Computed values

harmonic transition-state theory on optB88-vdW//rev-vdW-DF2 run on the reaction SiCl2OC(CH3)(CHC(CH3)(O))* → SiClOC(CH3)(CHC(CH3)(O))* + Cl* on Si-terminated CoSi2(111) (remark: the same calculation in rev-vdW-DF2 missed its lab check on barriers) finished: lg(k_fwd/s⁻¹) at 200 °C = 11.8, lg(k_fwd/s⁻¹) at 300 °C = 12.1, lg(k_fwd/s⁻¹) at 400 °C = 12.2, log10(k_rev/s⁻¹) at 300 °C, per site at unit coverages = 13.1
HSE06+rVV10 on r2SCAN+rVV10 geometries run on one Ga atom on a perfect, vacancy-free 1H-WS2 ML sheet (freestanding), where it lands, in a periodic sheet of 81 atoms (remark: the spin state depends on the k-mesh) finished: highest occupied level relative to vacuum on the atom side = -3.75 eV, E_LUMO − E_vac (atom side) = -3.50 eV
r2SCAN run on amorphous InGaZnO4 (cooled at 270 K/ps), O atom (bonded to 1 In, 2 Ga and 1 Zn; 3.43 Å from the defect) at interstitial H (charge +1; as a hydroxyl; nearest metals Ga at 2.3 Å, In at 2.5 Å, Ga at 2.5 Å, Zn at 2.6 Å and Ga at 2.7 Å) (remark: not checked against measurements; a learned potential made the glass; without the cell's charged background, about 0.2 eV higher per unit of positive charge; with the core hole its sign may differ) finished: initial-state ΔBE(O 1s) vs. the O mean in the defect-free film = -0.06 eV, initial-state O 1s core-level shift (CLS) from the same atom's binding energy in the pristine structure = 0.29 eV
r2SCAN + T-matrix and Boltzmann transport run on zinc-blende AlP, Zn replacing Al, charge -1, no free-carrier scattering, 1e20 defects/cm³ (remark: this method missed its lab check on dopants that give free carriers) finished: lattice thermal conductivity at 300 K with defect scattering from the mass difference only = 67.2 W/(m·K)
rev-vdW-DF2 run on Ru(chd)(CO)3 adsorbed on Ru(0001) precovered with 7.5 O per nm², 1.59 nm² cell, chd: 1,3-cyclohexadiene finished: shortest Ru(adsorbate)–Ru(surface) bond length = 2.67 Å, shortest C-Ru distance (adsorbate C, surface Ru) = 1.95 Å, shortest O-Ru distance (adsorbate O, surface Ru) = 2.18 Å, max. Ru-C bond length (adsorbate) = 2.27 Å, longest intra-adsorbate C-C bond length = 1.53 Å, max. C-O bond length (adsorbate) = 1.25 Å
r2SCAN run on titanium silicide TiSi2 (Fddd, no. 70), vacancy-mediated Mo diffusion, on Ti's site, paired with a vacancy of Ti, axes a < b < c (remark: not checked against measurements) finished: impurity–vacancy binding energy (positive if attractive) = 0.13 eV
HSE06-D3(BJ)//r2SCAN+rVV10 run on fluorinated α-Al2O3 (0001) surface with an F coverage of 15.3 nm⁻², reaction Al* + 3 F* + 2 HNMe2(g) → Al vacancy + AlF(NMe2)2(g) + 2 HF(g) at a top Al atom (originally bonded to 3 O and 3 F), 1.37 nm² cell (remark: r2SCAN+rVV10 missed its lab check on which materials etch) finished: overall reaction energy per atom removed = 6.48 eV
r2SCAN+rVV10 run on Hf(NMe2)4 adsorbed on bare monoclinic WO3(001), coverage 0.92 per nm², intact (remark: the gap nearly closes, so it's sensitive to the cell and method) finished: dispersion component of the adsorption energy from the nonlocal correlation functional = -1.25 eV
PBEsol on r2SCAN geometries run on amorphous HfO2 capacitor with TiN(001) electrodes and 5.2 excess O atoms per nm², O on N's site (4.3 Å into the electrode from the electrode's outer plane; nearest its centre are O at 0.0 Å, Ti at 2.2 Å and Ti at 2.2 Å) in a stack (remark: atoms' shifts narrowly missed their lab check; one small model of the interface; the stack has a lower, rebuilt form) finished: mean defect-induced chemical shift of the titanium 2p binding energy (initial state, 4 atoms, lower-valued of 2 environments at 2.2 Å from the defect centre) = 0.02 eV, initial-state ΔBE(Ti 2p) due to the defect (avg. of 2 atoms, higher ΔBE of 2 site types 2.2 Å from defect center) = 0.15 eV, average initial-state N 1s BE shift due to the defect for 10 atoms 3.0 Å from its center = 0.06 eV
r2SCAN ΔSCF run on wurtzite ZnO (P63mc), Os on Zn's site, charge +2, atom: Zn with 3 O at 1.90 Å, 5.3 Å from the defect (remark: such values missed their lab check, which had only other elements) finished: Zn 2p core-level binding energy shift from the defect-free crystal = 1.41 eV, Zn 2p initial-state CLS vs. defect-free bulk = 1.55 eV, final-state term of the Zn 2p CLS (referenced to the defect-free bulk) = -0.14 eV
LDA on r2SCAN geometries run on indium antimonide InSb (F-43m, no. 216), shear displacement of 1/2[1-10] across the (111) slip plane, in the shuffle set, under 3% tensile strain along the plane's normal, counting the work against that constant stress (remark: not checked against measurements) finished: unstable stacking energy, atoms relaxed only perpendicular to the fault plane = 664 mJ/m²
transition-state theory on optB88-vdW//r2SCAN+rVV10 run on OH-terminated amorphous SiO2 (4.1 OH nm⁻²), butanal adsorbed, 1.45 nm² cell, gas at 10 Pa (remark: not checked against measurements; one patch of a glass that a learned potential made; the slab has a lower form) finished: log10 θeq of the intact molecule at 250 °C, neglecting reactions = -1.5
r2SCAN run on interstitial H in amorphous In-Zn-O with an In/Zn atomic ratio of 2/1, mean over O sites bonded to 1 In + 2 Zn (remark: a learned potential made the glass; not checked against measurements) finished: energy relative to the average O site, charge +1 = -0.40 eV
rev-vdW-DF2 run on surface reaction Al(CH3)2ClF* + TiF3* → Ti(CH3)F3* + Al(CH3)ClF* on the Al-terminated γ-TiAl(110) surface (remark: this method puts whole depositions too far uphill) finished: reaction energy at infinite separation of the adsorbed species = -0.68 eV
HSE06-D3(BJ)//r2SCAN+rVV10 run on hydrogen-terminated 4H-SiC(0001) with one Si-H bond per top-layer Si atom, etch step (*C)3SiH + OH(g) → (*C)3Si• + H2O(g) (OH• taking H), 0.98 nm² cell (remark: this method missed its lab check on barriers; a lower path may exist; no saddle was found; on the hexagonally stacked one of this polytype's two terraces; semilocal DFT tends to lower or remove radicals' barriers) finished: effective barrier (largest energy rise from an earlier to a later state along the pathway, including desorption) = 0.17 eV
r2SCAN run on a-InGaZnO (In:Ga:Zn = 4:2:3), Ga atom (bonded to 4 O at 1.79 to 1.94 Å), defect-free, quenched sample 5 (remark: such values missed their lab check; a learned potential made the glass) finished: ⁷¹Ga C_Q = -23.4 MHz, electric-field-gradient (EFG) asymmetry η = 0.87
r2SCAN+rVV10 run on layered hexagonal (held flat) Al0.83Sc0.17N with In on 12.5% of the cation sites, stress-free, one quasi-random Al34Sc8In6N48 cell finished: V per cation = 21.83 Å³, c-to-a ratio = 1.270
ωB97X-D3(BJ) run on gaseous ZrCl(NMe2)2, name: chlorobis(dimethylamido)zirconium finished: Hirshfeld charge on Zr = 0.51 e, Hirshfeld charge on Cl = -0.28 e, Hirshfeld partial charge on each N(CH3)2 ligand = -0.12 e, Hirshfeld Nα − Nβ for the Zr atom = 0.95, Hirshfeld Nα − Nβ for the Cl atom = 0.02, Hirshfeld spin population summed over the atoms of each NMe2 ligand = 0.02
PBEsol + Landauer transport run on symmetric Σ7 (321)[-111] tilt grain boundary in NiAl (CsCl structure) decorated with Si on Al sites, 3.26 solute atoms per nm² (remark: the same calculation in r2SCAN missed its lab check on pure metals' clean boundaries; may not be converged) finished: solute-induced increase in specific grain boundary resistance = 0.072 fΩ m², ASR (area-specific resistance) = 0.781 fΩ m², ⟨R⟩, average electron reflection probability = 45.1 %, Landauer conductance per unit area = 0.5768 ×10¹⁵ S/m²
a collision-limit estimate on CCSD(T)//PBE0-D3(BJ) run on the gas-phase reaction MoCl5(NHtBu) → MoCl5 + NHtBu (remark: not checked against measurements) finished: log10 of the upper limit to the high-pressure-limit rate constant (s⁻¹) at 200 °C = 2.4, log10 of the upper limit to the high-pressure-limit rate constant (s⁻¹) at 300 °C = 5.5, log10 of the upper limit to the high-pressure-limit rate constant (s⁻¹) at 400 °C = 7.6
PBE0-D3(BJ)//ωB97X-D3(BJ) run on gaseous Ta(NMe2)2, name: bis(dimethylamido)tantalum finished: Eel(quartet) − Eel(doublet) = 0.12 eV
HSE06 on r2SCAN geometries run on SnO2 (P42/mnm) with Ge on 6.25% of the Sn sites (1.7×10²¹ cm⁻³), periodic array of neutral dopants, at the undoped r2SCAN lattice, no spin-orbit coupling (remark: not checked against measurements) finished: energy shift of the top of the valence band on doping, with the cores of the host atoms lined up = 0.080 eV, VBM spectral weight = 97 %, Ge contribution to the valence band maximum = 0.0 %, change in CBM energy due to doping, with the host atom cores as reference = -0.116 eV, Bloch character retained by the conduction band edge = 99 %, Ge character of the CBM = 4.3 %
LDA run on Ba-doped Sr3Ti2O7 (Ruddlesden-Popper phase, 4 Sr replaced per 2 formula units), lowest arrangement found, stress-free, space group I4/mmm, the ideal Ruddlesden-Popper cell's axes a ≤ b, single domain at 0 K and fixed strain (remark: the same calculation in r2SCAN+rVV10 missed its lab check; a very soft mode makes the permittivity uncertain along one axis; functionals disagree over twofold along one direction; functionals disagree on whether it's polar) finished: smallest principal static dielectric constant εs,min = 27.2, intermediate principal static dielectric constant = 930, max. principal static k-value = 1220
RPBE//rev-vdW-DF2 run on AlH(CH3)Cl* → AlH(CH3)* + Cl* on Al/Rh-terminated RhAl(110) (remark: this method puts whole depositions too far uphill; a bond is so stretched that an adsorbate may be little more than its pieces) finished: reaction energy at infinite separation of the adsorbed species = 0.13 eV